Simulation summary

InGaZnO₄ in the amorphous phase, O atom (of a hydroxyl; neighbours In at 2.10 Å (which has 5 O), Ga at 2.22 Å (5 O), In at 2.28 Å (7 O); H at 1.011 Å; 1.01 Å from the defect) at interstitial H (charge -1; as a hydroxyl; nearest metals In at 2.4 Å, Zn at 2.5 Å, Ga at 2.6 Å, Zn at 2.9 Å and In at 3.0 Å)
functional: DFT (r2SCAN)
remark: such values missed their lab check; a learned potential made the glass; the structure isn't a minimum in HSE06; it may ionize in a larger cell; metals trap two of the electrons, and in HSE06 such forms are almost never as stable as charge +1; the sign means little, as η is near 1
quadrupole coupling C_Q of ¹⁷O: 5.59 MHz
field-gradient asymmetry η: 0.78